{"formula": "Ir3NiMg2Si4", "sg": "P-4m2, tetragonal", "xc": "r²SCAN", "density of electronic states at εF [per eV per atom]": 0.37}
{"formula": "Zn9Ni2Sr3", "sg": "Immm, orthorhombic", "xc": "r²SCAN", "density of electronic states at εF [per eV per atom]": 0.50}
{"formula": "Ga2Pd4Sc3", "sg": "C2/m, monoclinic", "xc": "r²SCAN", "density of electronic states at εF [per eV per atom]": 0.46}
{"formula": "Ga3IrNb12", "sg": "Pmmm, orthorhombic", "xc": "r²SCAN", "density of electronic states at εF [per eV per atom]": 0.96}
{"formula": "PdTi7", "sg": "I4/mmm, tetragonal", "xc": "r²SCAN", "density of electronic states at εF [per eV per atom]": 0.73}
{"formula": "Sc2ZrGa4", "sg": "Immm", "xc": "r²SCAN", "density of electronic states at εF [per eV per atom]": 0.51}
{"formula": "Y6NSe3S2", "sg": "C2/m, monoclinic", "xc": "r²SCAN", "density of electronic states at εF [per eV per atom]": 0.31}
{"formula": "Rh7Ti4Ge6", "sg": "Im-3m, cubic", "xc": "r²SCAN", "density of electronic states at εF [per eV per atom]": 0.33}